DFT results

r2SCAN+rVV10 predicts that the reaction OH(surface) + HF(g) → F(surface) + H2O(g) on Si(100)-(2×1) with one OH and one H on each dimer, all OH on the same side of the dimer row, after replacing 2.5 OH per nm² by F (periodic surface cell, 1.18 nm² in area) (remark: this method missed its lab check on metals) has a mean reaction energy (from zero up to this coverage) of -0.36 eV and a mean reaction energy (from 1.7 per nm² up to this coverage) of -0.35 eV.

r2SCAN+rVV10 predicts that the reaction 1/2 S2(g) → S(surface) on bare Mo(110) following sulfur adsorption, 4.8 × 10¹⁴ cm⁻² S added (periodic surface cell, 0.84 nm² in area) (remark: this method missed its lab check) has a mean reaction energy (from zero up to this coverage) of -3.99 eV and a mean reaction energy (from 3.6 per nm² up to this coverage) of -3.59 eV.